[r2SCAN meta-GGA] SiO2 on Si(001), Si dangling bond (backed by three Si, a model of the Pb1 centre) with As in place of the Si near the interface, 0.7 Å into the Si from interface 2 (remark: one site in one model; not checked against measurements): passivation reaction energy (negative if exothermic) exchanging atoms with grey As and Si (Fermi level at mid-gap of Si) = -1.41 eV
[r2SCAN meta-GGA] a Si dangling bond (backed by one Ge, one O and one Si) with As in place of the Si near the interface of HfO2/SiO2 on Si0.75Ge0.25(001) strained to Si, 0.6 Å into the Si0.75Ge0.25 from interface 1, the upper (001) face of Si0.75Ge0.25 against SiO2 (remark: one site in one model; not checked against measurements): passivation reaction energy (negative if exothermic) exchanging atoms with grey As and Si (Fermi level at mid-gap of Si0.75Ge0.25) = 0.03 eV